First-principles data

compound, symmetry, method, bare Drude plasma energy [eV], lowest plasmon energy [eV], solar absorptance of an opaque sample [%], daylight transmittance of a 10 nm film [%], ⟨ε2^inter⟩ (800–2500 nm)
TaFe, "Pm-3m, #221", r²SCAN, 5.49, 20.94, 43, 19, 26